Calculated properties

zinc-blende CuCl (F-43m), -1.5% biaxial strain in the (110) plane
functional: PBE
lowest q = 0 optical phonon frequency ν$_{opt}$ (minus sign if imaginary): 135.1 cm-1

orthorhombic Cd$_{3}$HgSTe$_{3}$ (Pmm2)
functional: Stillinger-Weber (force field)
lowest q = 0 optical phonon frequency ν$_{opt}$ (minus sign if imaginary): 53.95 cm-1

trigonal Mg$_{2}$TiO$_{4}$ (P$\bar{3}$m1)
functional: rigid-ion Morse (force field)
lowest q = 0 optical phonon frequency ν$_{opt}$ (minus sign if imaginary): -63.19 cm-1

MgCdTe2 (I-42d)
functional: PBE
lowest q = 0 optical phonon frequency ν$_{opt}$ (minus sign if imaginary): 42.41 cm-1
mean clamped-ion dielectric constant: 6.800
mean long-wavelength refractive index: 2.608

tetragonal TiAl (P4/nmm), -1.5% strain applied along the [100] axis
functional: MEAM (force field)
lowest q = 0 optical phonon frequency ν$_{opt}$ (minus sign if imaginary): 92.36 cm-1

tetragonal ScBiO$_{2}$Te (I4mm), -3% (110) biaxial strain
functional: PET-OMAD-S (machine-learned potential)
lowest q = 0 optical phonon frequency ν$_{opt}$ (minus sign if imaginary): 89.90 cm-1

Pb3ZrNb2O9 (Cmmm)
functional: SevenNet-0 (machine-learned potential)
lowest q = 0 optical phonon frequency ν$_{opt}$ (minus sign if imaginary): -95.64 cm-1

trigonal Rb$_{2}$PtC$_{2}$ (P$\bar{3}$m1), constrained to the K$_{2}$PtC$_{2}$ lattice
functional: PBEsol
lowest q = 0 optical phonon frequency ν$_{opt}$ (minus sign if imaginary): 45.17 cm-1

CuAu-I ordered InGaAs$_{2}$, +1.5% strain applied along the [110] axis
functional: PBE+D3(BJ)
lowest q = 0 optical phonon frequency ν$_{opt}$ (minus sign if imaginary): 56.72 cm-1

cubic HfO$_{2}$ (Fm$\bar{3}$m)
functional: PBEsol
lowest q = 0 optical phonon frequency ν$_{opt}$ (minus sign if imaginary): 236.4 cm-1
mean clamped-ion dielectric constant: 5.380
mean long-wavelength refractive index: 2.319
optical anisotropy Δn (n$_{e}$ − n$_{o}$): 0.000
experimental value: HfO2 (phase not stated): electronic permittivity = 4 (from refractive index squared), refractive index = 2.122 (at 589 nm)

cubic LaAlO3 (Pm-3m), +1.6% biaxial strain in the (001) plane
functional: PBE
lowest q = 0 optical phonon frequency ν$_{opt}$ (minus sign if imaginary): 118.7 cm-1

WAg (Cmmm)
functional: r2SCAN
lowest q = 0 optical phonon frequency ν$_{opt}$ (minus sign if imaginary): -56.10 cm-1

RhCu5Al6 (Pmmm)
functional: MACE-MPA-0 (machine-learned potential)
lowest q = 0 optical phonon frequency ν$_{opt}$ (minus sign if imaginary): 69.46 cm-1

orthorhombic CrTaO$_{4}$ (Cmmm), -2% (001) biaxial strain
functional: PBE
lowest q = 0 optical phonon frequency ν$_{opt}$ (minus sign if imaginary): 16.95 cm-1

InGaSSe, nanosheet
functional: PET-OMat-S+D3(BJ) (machine-learned potential)
lowest q = 0 optical phonon frequency ν$_{opt}$ (minus sign if imaginary): 45.92 cm-1

rock-salt InSb (Fm$\bar{3}$m), +1% strain applied along the [111] axis
functional: PET-MAD-S 1.6 (machine-learned potential)
lowest q = 0 optical phonon frequency ν$_{opt}$ (minus sign if imaginary): 96.30 cm-1